## W₃TaN₄ in Amm2, No. 38
DFT (r2SCAN) results
heat of formation: -0.45 eV/atom

## GaAl3AsSb3 in P3m1
DFT (PBEsol) results
heat of formation: -0.14 eV/atom

## InGaBAs3 in Cm
DFT (r2SCAN) results
heat of formation: -0.16 eV/atom

## ZnCoRuY₂ in Imm2, No. 44
DFT (PBEsol) results
heat of formation: -0.30 eV/atom

## Hf3TaCN3 in Pm-3m
DFT (PBEsol) results
heat of formation: -1.48 eV/atom

## InRb₃P₂ in Ibam, No. 72
optB86b-vdW results
remark: doubtful: it includes the strain energy of another functional's geometry
heat of formation: -0.41 eV/atom

## AgRbO₂ in Pmmm, No. 47
DFT (PBEsol) results
heat of formation: -0.68 eV/atom

## Ag₂Ti in Cmcm, No. 63
OFR2 results
remark: not the ground state; doubtful: it includes the strain energy of another functional's geometry
heat of formation: 0.01 eV/atom